amorphous multicomponent oxide with In, Ga and Zn cations in a mole ratio of 2:1:3, Zn atom (bonded to 4 O; 3.72 Å from the defect) (the lower in coupling of 2 such) at an O vacancy (charge +2; the missing O was bonded to 2 In and 2 Zn; nearest metals In at 2.3 Å, In at 2.6 Å, Zn at 2.7 Å, Zn at 3.0 Å and Zn at 3.1 Å) by HSE06 on r2SCAN geometries (remark: such values missed their lab check; a learned potential made the glass) -> quadrupole coupling C_Q of ⁶⁷Zn -24.5 MHz
amorphous oxide of Ga and Zn in the atomic ratio 1:5, Zn atom (bonded to 4 O at 1.93 to 1.99 Å) (the lower in coupling of 2 such), quenched structure 4, no defects by HSE06 on r2SCAN geometries (remark: such values missed their lab check; a learned potential made the glass) -> quadrupole coupling C_Q of ⁶⁷Zn 14.4 MHz
amorphous oxide of Ga and Zn in the atomic ratio 1:2, Zn atom (bonded to 4 O; 3.55 Å from the defect) at an O vacancy holding two H (charge +2; as one H on metal and a hydroxyl; the missing O was bonded to 1 Ga and 3 Zn; nearest metals Zn at 1.7 Å, Zn at 2.0 Å, Zn at 2.9 Å, Ga at 3.0 Å and Zn at 3.1 Å) by r2SCAN (remark: such values missed their lab check; a learned potential made the glass; includes a lasting rearrangement of the glass) -> quadrupole coupling C_Q of ⁶⁷Zn -42.3 MHz, field-gradient asymmetry η 0.78
amorphous In-Ga-Zn oxide (In:Ga:Zn = 5:1:6), Zn atom (bonded to 5 O; 3.57 Å from the defect) at an O vacancy holding two H (charge 0; as two H on metals; the missing O was bonded to 4 Zn; nearest metals Zn at 1.9 Å, Zn at 1.9 Å, Zn at 1.9 Å, Zn at 2.2 Å and Ga at 3.5 Å) by LAK on r2SCAN geometries (remark: such values missed their lab check; a learned potential made the glass) -> quadrupole coupling C_Q of ⁶⁷Zn -25.1 MHz
amorphous oxide of In and Zn in the atomic ratio 2:1, Zn atom (bonded to 4 O; 3.94 Å from the defect) at an O vacancy with one H 3.8 Å away (charge -1; as H on metal; the missing O was bonded to 3 In and 1 Zn; the metals nearest to the vacant site are Zn at 1.8 Å, In at 1.8 Å, In at 2.2 Å, Zn at 2.9 Å and In at 3.2 Å) by LAK on r2SCAN geometries (remark: such values missed their lab check; a learned potential made the glass; it may ionize in a larger cell; metals trap two of the electrons, and in HSE06 such forms are almost never as stable as charge +1) -> quadrupole coupling C_Q of ⁶⁷Zn -15.6 MHz
amorphous oxide of In and Zn in the atomic ratio 1:5, Zn atom (bonded to 4 O; 2.44 Å from the defect) at an O vacancy holding two H (charge 0; as two H on metals; the missing O was bonded to 4 Zn; nearest metals Zn at 1.9 Å, Zn at 1.9 Å, Zn at 2.3 Å, Zn at 2.4 Å and Zn at 3.1 Å) by HSE06 on r2SCAN geometries (remark: such values missed their lab check; a learned potential made the glass) -> quadrupole coupling C_Q of ⁶⁷Zn 27.1 MHz
amorphous oxide of Ga and Zn in the atomic ratio 1:1, Zn atom (bonded to 4 O at 1.91 to 2.31 Å), quenched structure 3, no defects by HSE06 on r2SCAN geometries (remark: such values missed their lab check; a learned potential made the glass) -> quadrupole coupling C_Q of ⁶⁷Zn 37.3 MHz
amorphous multicomponent oxide with In, Ga and Zn cations in a mole ratio of 1:1:2, Zn atom (bonded to 4 O at 1.98 to 2.02 Å), quenched structure 8, no defects by HSE06 on r2SCAN geometries (remark: such values missed their lab check; a learned potential made the glass) -> quadrupole coupling C_Q of ⁶⁷Zn -11.8 MHz
amorphous multicomponent oxide with In, Ga and Zn cations in a mole ratio of 3:1:1, Zn atom (bonded to 6 O; 3.52 Å from the defect) at an O vacancy holding one H (charge +1; as H on metal; the missing O was bonded to 2 In and 2 Zn; nearest metals Zn at 1.7 Å, Zn at 1.8 Å, In at 2.5 Å, In at 2.7 Å and Zn at 3.6 Å) by HSE06 on r2SCAN geometries (remark: such values missed their lab check; a learned potential made the glass) -> quadrupole coupling C_Q of ⁶⁷Zn 15.6 MHz
amorphous In-Ga-Zn oxide (In:Ga:Zn = 1:3:6), Zn atom (bonded to 4 O; to 5 O without the defect; 3.65 Å from the defect) at interstitial H (charge -1; as a hydroxyl; nearest metals Zn at 2.5 Å, Zn at 2.6 Å, In at 2.7 Å, In at 2.8 Å and In at 3.1 Å) by r2SCAN (remark: such values missed their lab check; a learned potential made the glass; metals trap two of the electrons, and in HSE06 such forms are almost never as stable as charge +1) -> quadrupole coupling C_Q of ⁶⁷Zn 25.6 MHz, field-gradient asymmetry η 0.39
amorphous multicomponent oxide with In, Ga and Zn cations in a mole ratio of 2:3:1, Zn atom (neighbours O at 1.85, 1.93 and 2.28 Å; H at 1.64 Å; nearest metal Zn at 2.63 Å; 1.64 Å from the defect) at an O vacancy holding one H (charge -1; as H on metal; the missing O was bonded to 1 In, 1 Ga and 2 Zn; nearest metals Zn at 1.8 Å, Zn at 1.9 Å, Ga at 2.1 Å, In at 2.4 Å and In at 3.4 Å) by LAK on r2SCAN geometries (remark: such values missed their lab check; a learned potential made the glass; metals trap two of the electrons, and in HSE06 such forms are almost never as stable as charge +1) -> quadrupole coupling C_Q of ⁶⁷Zn 37.4 MHz, field-gradient asymmetry η 0.67
amorphous oxide of In and Zn in the atomic ratio 1:2, Zn atom (bonded to 4 O at 1.91 to 1.95 Å), quenched structure 5, no defects by r2SCAN (remark: such values missed their lab check; a learned potential made the glass) -> quadrupole coupling C_Q of ⁶⁷Zn 12.2 MHz, field-gradient asymmetry η 0.81
amorphous form of InGaZnO4, Zn atom (bonded to 4 O; 3.91 Å from the defect) at an O vacancy with one H 3.5 Å away (charge -1; as H on metal; the missing O was bonded to 3 In and 1 Ga; the metals nearest to the vacant site are In at 1.6 Å, In at 1.8 Å, In at 2.2 Å, Zn at 3.5 Å and Ga at 3.6 Å) by HSE06 on r2SCAN geometries (remark: such values missed their lab check; a learned potential made the glass; metals trap two of the electrons, and in HSE06 such forms are almost never as stable as charge +1) -> quadrupole coupling C_Q of ⁶⁷Zn 35.2 MHz
amorphous oxide of In and Zn in the atomic ratio 1:3, Zn atom (neighbours O at 1.90, 1.98 and 1.98 Å; H at 1.67 Å; nearest metal Zn at 2.82 Å; 1.67 Å from the defect) at an O vacancy holding one H (charge +1; as H on metal; the missing O was bonded to 1 In and 3 Zn; nearest metals Zn at 1.8 Å, In at 2.1 Å, Zn at 2.5 Å, Zn at 2.6 Å and Zn at 2.9 Å) by LAK on r2SCAN geometries (remark: such values missed their lab check; a learned potential made the glass) -> quadrupole coupling C_Q of ⁶⁷Zn -14.2 MHz, field-gradient asymmetry η 0.84
amorphous oxide of Ga and Zn in the atomic ratio 2:1, Zn atom (bonded to 4 O at 1.90 to 2.03 Å), quenched structure 7, no defects by r2SCAN (remark: such values missed their lab check; a learned potential made the glass) -> quadrupole coupling C_Q of ⁶⁷Zn 24.5 MHz, field-gradient asymmetry η 0.66
amorphous multicomponent oxide with In, Ga and Zn cations in a mole ratio of 1:1:4, Zn atom (bonded to 4 O; 1.83 Å from the defect) at an O vacancy (charge +2; the missing O was bonded to 1 In and 3 Zn; nearest metals Zn at 1.8 Å, Zn at 2.0 Å, Zn at 2.2 Å, In at 2.4 Å and Ga at 3.5 Å) by r2SCAN (remark: such values missed their lab check; a learned potential made the glass) -> quadrupole coupling C_Q of ⁶⁷Zn 17.8 MHz, field-gradient asymmetry η 0.86
amorphous oxide of Ga and Zn in the atomic ratio 5:1, Zn atom (bonded to 4 O at 1.90 to 2.01 Å), quenched structure 3, no defects by r2SCAN (remark: such values missed their lab check; a learned potential made the glass) -> quadrupole coupling C_Q of ⁶⁷Zn 23.9 MHz, field-gradient asymmetry η 0.88
amorphous In-Ga-Zn oxide (In:Ga:Zn = 4:1:1), Zn atom (bonded to 4 O at 1.92 to 2.07 Å), defect-free, quenched sample 7 by HSE06 on r2SCAN geometries (remark: such values missed their lab check; a learned potential made the glass) -> quadrupole coupling C_Q of ⁶⁷Zn 20.2 MHz